bare InP(110), etch step *InCl + HCl(g) → *InCl-Cl + H (on 1 P), where Cl is shared with In (HCl splitting its H-Cl bond; once the site has reacted with 1 HCl), 1.47 nm² cell | HSE06-D3(BJ)//r²SCAN+rVV10 (remark: not checked against measurements; a higher saddle may lie on the way; the product is barely a minimum; the saddle covers only a later part of the step; the saddle covers only part of the step) | backward reaction barrier -0.02 eV
amorphous Si2N2O with 1.7 × 10¹⁴ NH2/cm², 3.4 × 10¹⁴ OH/cm² and 3.4 × 10¹⁴ NH/cm², etch step (*NH)(*O)SiF2 + HF(g) + HF(g) → (*NH)SiF3 + *OH + HF(g) (HF breaking the Si-O back bond, with a second HF as the proton's relay; once the site has reacted with 1 HF), reacting Si with initial Si–F 1.58, 1.60 Å, Si–O 1.62 Å and Si–N 1.68 Å, 1.62 Å bond cleaved, 1.18 nm² supercell | RPBE//r²SCAN+rVV10 (remark: r2SCAN+rVV10 missed its lab check on barriers; a higher saddle may lie on the way; its edge-sharing tetrahedra may be unusually reactive; one patch of a glass that a learned potential made; one site of one small amorphous model; the saddle covers only a later part of the step; the saddle covers only part of the step; the surface is metastable, as it has a lower form) | activation energy of the reverse reaction starting from the adsorbed products 1.42 eV
(10-10) face of AlN with all outermost Al singly NH2-terminated and all outermost N singly H-terminated, reaction N-H* + AlH3(NMe3) → N-AlH2(NMe3)* + H2 (first ligand exchange), in-plane supercell area of 0.93 nm² | HSE06-D3(BJ)//r²SCAN+rVV10 (remark: r2SCAN+rVV10 missed its lab check on barriers; a higher saddle may lie on the way; a lower path may exist; other bonds change too) | reverse barrier height measured from the adsorbed product state 1.95 eV
bare Ge(100), with buckled dimers (p(2×2)), reaction TiCl3* → TiCl2* + Cl* (further dissociation; following TiCl4 → TiCl3* + Cl*; the grafted Ti is bonded to two Ge of the surface), 1.28 nm² cell | r²SCAN+rVV10 (remark: not checked against measurements; a spin crossing wasn't calculated; a state may be no true minimum) | backward reaction barrier 0.54 eV
amorphous SiO2 with 4.1 OH per nm², etch step (*O)SiF3 + HF(g) + NH3(g) → *OH + NH3(g) + SiF4(g) (HF breaking the last Si-O back bond, with NH3 as the proton's relay; once the site has reacted with 2 HF), at a site where one Si atom starts bonded to F at 1.57, F at 1.57, F at 1.57, O at 1.59 Å, 1.45 nm² cell | HSE06-D3(BJ)//r²SCAN+rVV10 (remark: r2SCAN+rVV10 missed its lab check on barriers; a higher saddle may lie on the way; a lower path may exist; one patch of a glass that a learned potential made; one site of one small amorphous model; the saddle covers only a later part of the step; the saddle covers only part of the step; the saddle may be that of another motion; the surface is metastable, as it has a lower form) | activation energy of the reverse reaction, measured from the adsorbed products 0.13 eV
unsaturated Ge bond with Ge_2Si back-bonds near the SiO2/Si0.25Ge0.75(001) interface, Si0.25Ge0.75 being strain-free, 0.5 Å into the Si0.25Ge0.75 from interface 2, total charge 0, reaction: Ge• + NH3 → Ge-NH2 + H | HSE (remark: one path at one site in one model; the bonds that change differ from those named; the released atom ends up bonded, not free; an end point may not be fully relaxed; not checked against measurements) | activation energy for the reverse reaction, E_a,r 0.46 eV
threefold-coordinated As with a dangling bond (bonded to one Al, one Ga and one In) near the interface of Al2O3 on As-terminated (001) In0.5Ga0.5As, 1.0 Å into the In0.5Ga0.5As from interface 2, the lower As-terminated (001) face of In0.5Ga0.5As against Al2O3, total charge 0, reaction: As-H + HCl → As-Cl + H2 | r²SCAN (remark: one path at one site in one model; an end point may not be fully relaxed; more than one step, with one saddle converged; the path dips below its end; not checked against measurements) | activation energy for the reverse reaction, E_a,r 0.78 eV
otherwise bare InN(10-10), reaction SiH3* → SiH2* + H* (decomposition of an adsorbed fragment; the group's H moves to a surface N atom that is two bonds from its site, and its Si atom bonds to a surface In atom that is three or more bonds from its site) at two bonded surface atoms (In-H and N-SiH3), A = 1.61 nm² per surface cell | rev-vdW-DF2//r²SCAN+rVV10 (remark: r2SCAN+rVV10 missed its lab check on barriers; other bonds change too; the product isn't quite the equation's) | backward reaction barrier 0.88 eV
adsorbate-free InAs(110), reaction Ti(NMe2)4 → Ti(NMe2)3* + NMe2* (dissociative adsorption), A = 1.57 nm² per surface cell | rev-vdW-DF2//r²SCAN+rVV10 (remark: r2SCAN+rVV10 missed its lab check on barriers; a higher saddle may lie on the way; the saddle covers only a later part of the step; the saddle covers only part of the step) | backward reaction barrier 0.12 eV
oxygen vacancy (V_O) in the vicinity of the Al2SiO5/GaN(0001) interface, 3.0 Å into the amorphous Al2SiO5 from interface 1, the Ga face, (0001), of GaN against Al2SiO5, total charge +1, reaction: H in the O vacancy → the vacancy + H on a nearby anion | r²SCAN (remark: one path at one site in one model; the products have a lower arrangement; not checked against measurements) | activation energy for the reverse reaction, E_a,r 0.82 eV | reaction energy 1.17 eV
SiO2 layer on Si0.75Ge0.25(001) strained to match silicon in-plane, Si dangling bond (backed by two Si and one Ge, a model of the Pb1 centre) near the interface, 1.0 Å into the Si0.75Ge0.25 from interface 1, total charge 0, reaction: Si• + H2S → Si-SH + H | RPBE (remark: one path at one site in one model; an end point may not be fully relaxed; the end is hardly a minimum; not checked against measurements) | activation energy for the reverse reaction, E_a,r 0.07 eV | reaction energy 1.78 eV
clean AlAs(001) with the β form of the centred (4×4) reconstruction, reaction PH3(g) → PH2* + H* (dissociative adsorption) at the two atoms of one dimer (bare As and bare As), the block's centre dimer, cell area 1.28 nm² | r²SCAN+rVV10 (remark: this method missed its lab check on barriers; other bonds change too) | ΔE‡_rev 0.57 eV